First-principles data

* 2H-MoSe2 (space group No. 194): r2SCAN+rVV10 exfoliation energy 23.1 meV/Å²